Computed values

dipolar dissociation (DD) channel e⁻ + CF3CH2OCF2CHF2 → H⁻ + [CHF2CF2OCHCF3]⁺ + e⁻ (gas phase), parent molecule: 1,1,2,2-tetrafluoroethyl 2,2,2-trifluoroethyl ether / r²SCAN-D4//ωB97X-D3(BJ) (remark: not checked against measurements) / thermochemical threshold energy at 0 K: 11.77 eV
gas-phase dissociative electron attachment e⁻ + ScCl2(OEt) → ScCl(OEt)⁻ + Cl / CCSD(T)//ωB97X-D3(BJ) (remark: not checked against measurements; spin-contaminated) / thermochemical threshold energy at 0 K: 4.21 eV
dipolar dissociation (DD) channel e⁻ + GeH2(GeH3) → H⁻ + [GeH(GeH3)]⁺ + e⁻ (gas phase) / PBE0-D3(BJ)//ωB97X-D3(BJ) (remark: not checked against measurements) / thermochemical threshold energy at 0 K: 10.03 eV
gas-phase dissociative ionization e⁻ + PtHMe3 → PtHMe2 + CH3⁺ + 2 e⁻ / r²SCAN-D4//ωB97X-D3(BJ) (remark: not checked against measurements) / thermochemical threshold energy at 0 K: 11.82 eV
the gas-phase dissociative ionization e⁻ + InMe(Me-amd) → InMe⁺ + Me-amd + 2 e⁻, Me-amd: N,N'-dimethylacetamidinato / r²SCAN-D4//ωB97X-D3(BJ) (remark: not checked against measurements) / thermochemical threshold energy at 0 K: 9.23 eV
gas-phase dissociative electron attachment e⁻ + MoCp2Br → MoCpBr + Cp⁻ / ωB97M-V//ωB97X-D3(BJ) (remark: not checked against measurements) / thermochemical threshold energy at 0 K: 1.91 eV
dissociative electron attachment to gas-phase RuF(CO)3 producing RuF(CO)2⁻ and CO / B2GP-PLYP-D3(BJ)//ωB97X-D3(BJ) (remark: not checked against measurements) / thermochemical threshold energy at 0 K: -1.90 eV
electron-attachment-induced fragmentation of vapor-phase GeClI2 into GeI2⁻ and neutral Cl / PBE0-D3(BJ)//ωB97X-D3(BJ) (remark: not checked against measurements) / thermochemical threshold energy at 0 K: 0.40 eV
the gas-phase dissociative ionization e⁻ + LaH(OMe)2 → La(OMe)2 + H⁺ + 2 e⁻ / B2GP-PLYP-D3(BJ)//ωB97X-D3(BJ) (remark: not checked against measurements) / thermochemical threshold energy at 0 K: 16.22 eV
gas-phase dissociative electron attachment e⁻ + V(vinyl)Cl3 → V(vinyl)Cl2⁻ (rearranged) + Cl / r²SCAN-D4//ωB97X-D3(BJ) (remark: not checked against measurements) / thermochemical threshold energy at 0 K: 1.60 eV
dissociative electron capture by gaseous CHClI2 to give CClI2 + H⁻ / r²SCAN-D4//ωB97X-D3(BJ) (remark: not checked against measurements) / thermochemical threshold energy at 0 K: 2.96 eV
F⁺ fragment ion production via e⁻ + SnOF → SnO + F⁺ + 2e⁻ in the gas phase / ωB97M-V//ωB97X-D3(BJ) (remark: not checked against measurements; unsure, as CCSD(T) disagrees) / thermochemical threshold energy at 0 K: 20.55 eV